Crystal & System & Functional & Remark & Binding energy Eb of the molybdenum 3d5/2 level with respect to the Fermi energy after calibration to one experimental line [eV] & XPS chemical shift of Mo 3d5/2 from the substrate component [eV] \\
\hline
adsorbate-free Mo(110) & surface Mo atom (bonded to H and 10 Mo, and to C and Ru of the adsorbate; 0.1 Å above the adsorbate-free surface's top heavy atom) beside intact adsorbed (2,4-dimethylpentadienyl)(ethylcyclopentadienyl)ruthenium, surface coverage 0.89 nm⁻² & RPBE ΔSCF on r2SCAN+rVV10 geometries & its lab check passed, but had no case like this; partly dissociated, with a bond stretched by over 18% & 227.73 & -0.17 \\